At the r²SCAN level, orthorhombic LaPtAl (space group Pnma, orthorhombic) shows a calculated band gap of 0.00 eV.

At the r2SCANh level, Ca2BiO2(AsO4) (space group Cmc21) shows a ΔHf of -2.30 eV per atom.

According to r2SCAN+rVV10, orthorhombic InAsSe3 (space group Cmc21, orthorhombic) has a ΔHf of -0.40 eV per atom.

According to r²SCAN, tetragonal BaPt2Zn9 (space group I41/amd, tetragonal) has an atomic volume of 16.8 Å³ per atom.

At the HSE level, monoclinic InAsSe (space group C2/m, monoclinic) shows a calculated band gap of 0.00 eV.

According to r2SCAN+rVV10, orthorhombic TlBaVO4 (space group Pnma, orthorhombic) has a calculated band gap of 3.76 eV.

At the HSE06 with spin-orbit coupling where it matters, over all directions level, monoclinic Lu6In5SbO18 (space group Cm, monoclinic) (carriers: both) shows a me* of 0.88 m0.

At the r2SCAN+rVV10 level, tetragonal TiSb2 (312) (space group I4/mcm, tetragonal) shows a γ_surf of 1.14 J m⁻².

According to r²SCAN, Ta5Mo4Fe (space group R-3m) has a maximum on-site magnetic moment of 1.41 Bohr magnetons, a magnetization of 0.00 T, an abs((N_↑ − N_↓)/(N_↑ + N_↓)) at EF of 0.00 % and a FM stabilisation energy against the most favourable competing order of -20 meV per magnetic atom.

At the r2SCAN+rVV10 level, monoclinic Cu2MgSiSe3S (space group Cm, monoclinic) shows a lowest antisite pair formation energy of 0.33 eV.

At the r2SCAN+rVV10 level, triclinic PuPS4 (space group P-1, triclinic) (remark: the magnetic order is undecided) shows a magnetic moment per atom of 0.83 Bohr magnetons per atom.

According to HSE, monoclinic Bi2(SeO3)2(SeO4) (space group C2/c, monoclinic) has a calculated band gap of 4.97 eV.

According to r²SCAN, the (100) surface of SmRh3C (space group Pm-3m) has a γ_surf of 1.79 J m⁻².

At the r2SCAN+rVV10 level, tetragonal CuCd2GaTe4 (102) (space group I-42m, tetragonal) shows an ionization potential (IP) of 5.03 eV.

At the r²SCAN level, the (101) surface of NpPd8 (space group I4/mmm) shows a γ_surf of 1.59 J m⁻².

At the r²SCAN level, the Zn_i defect in orthorhombic Y4ZnSi3 (space group Pmm2, orthorhombic) shows a binding energy of an extra zinc atom to the host lattice of -1.29 eV, a single-Zn insertion potential of -0.64 V, a relaxation volume of one Zn interstitial of 14.4 Å3 and a total magnetic moment of the cell with one extra Zn atom relative to the pristine cell of -0.31 Bohr magnetons.

According to r²SCAN, monoclinic Ag8Zn2Ga (40-3) (space group C2/m, monoclinic) has a γ_surf of 1.01 J m⁻².

According to r2SCAN+U, cubic Y2MnSe4 (space group Fd-3m, cubic) has a shear modulus μ of 21 GPa and an E-modulus of 56 GPa.

At the r²SCAN level, the (10-10) surface of AlTi2V2N3 (space group P63/mmc) (remark: on (10−10), N next to V, H to Al and V) shows a r2SCAN energy of NH3 fragments coadsorbed on neighboring sites of -0.91 eV.

At the r2SCAN, against HSE06's band edges level, the F_O defect in alumotantite (AlTaO4) shows a defect donor level below the conduction band edge of 0.79 eV and a depth of the deepest CTL from the closest band edge of 0.79 eV.

At the RPBE level, monoclinic PtAu2Sn4 (40-1) (space group C2/m, monoclinic) shows a γ_surf of 0.45 J m⁻².

According to HSE, tetragonal SrSm2S2F4 (space group I4/mmm, tetragonal) (remark: 4f levels left out) has a calculated band gap of 2.60 eV.

At the HSE06, as a correction to r2SCAN+rVV10 level, the (010) surface of Ga3SbTe3 (space group Cm) (remark: about 0.4 eV more on a face of like energy) shows an ionization energy (HSE06) of 4.86 eV and an EA (HSE06, most stable surface) of 4.14 eV.

At the r²SCAN level, Y3Pd4 (space group R-3) shows a calculated density of 7.98 g/cm3, a formation energy with respect to competing phases of -8 meV/atom, a crystal binding energy relative to isolated atoms of 5.04 eV per atom and a total density of states (TDOS) at EF of 0.39 per eV per atom.

According to r²SCAN, orthorhombic NaSc4S5 (space group Immm, orthorhombic) has an atomic volume of 18.3 Å³ per atom.

According to r²SCAN, triclinic Ba4LaAu7F32 (space group P1, triclinic) has an atomic volume of 16.9 Å³ per atom.

At the RPA, on RPBE's structures level, orthorhombic SrPd6Cu6 (011) (space group Immm, orthorhombic) shows a CO adsorption energy (RPA) of -1.34 eV.

At the r²SCAN level, LiY4Zn3 (space group I4/mmm) shows a calculated density of 5.00 g/cm3, a formation energy with respect to competing phases of 20 meV/atom, a crystal binding energy relative to isolated atoms of 3.08 eV per atom and a total density of states (TDOS) at EF of 1.06 per eV per atom.

At the r2SCANh level, tetragonal Ca7HgMo8O32 (space group I-4, tetragonal) shows a calculated band gap of 3.97 eV.

At the r2SCAN+rVV10 level, tetragonal Zn5TeSe4 (101) (space group I-4m2, tetragonal) shows a γ_surf of 0.59 J m⁻².

According to r²SCAN, CoHf6N4 (space group Cmcm) has a magnetic moment per atom of 0.00 Bohr magnetons per atom.

At the r2SCAN+D4 level, rhombohedral IrPt (space group R-3m, rhombohedral) shows a shear modulus μ of 126 GPa and an E-modulus of 336 GPa.